DFT results

Within RPBE against the same mixture, TaSiSb (P4/nmm) (compare: mixture) is found to have an energy above the competing-phase mixture (RPBE) of 93 meV per atom.